Calculated properties

formula, space group, case, theory, remark, result
HfO2, Pca21, "La on Hf's site next to a vacancy of O, in its lowest form at each charge", HSE06 hybrid DFT, not checked against measurements, "(+1/0) thermodynamic transition level above the valence band edge 3.95 eV; pressure coefficient of ε(+1/0) − E_V 1 meV/GPa; pressure coefficient of the (+1/0) transition level relative to the conduction band, as depth below the CBM 8 meV/GPa"
ordered AlSb0.75As0.25, P-43m, "interstitial Pd atom (Pd_i), chemically ordered alloy", DD-RSH-CAM, "a lower state may be missing; spin-orbit coupling matters here, and is left out; less sure for a partly filled d or f shell; this method missed its lab check", (+1/0) thermodynamic transition level above the valence band edge 0.19 eV; (+1/0) thermodynamic transition level below the conduction band edge 1.28 eV
zinc-blende GaAs, F-43m, "interstitial Au, net spin 1 μB at charge 0 and 0 μB at charge -1, in a metastable form at charge -1", DD-r2SCAN, one charge is never the lowest (negative U), (0/-1) thermodynamic transition level above the valence band edge 1.10 eV; (0/-1) thermodynamic transition level below the conduction band edge 0.25 eV
vacancy of Pd in free-standing monolayer PdS2 (pentagonal), -, -, rev-vdW-DF2, such values missed their lab check, (+1/0) thermodynamic transition level above the valence band edge -0.39 eV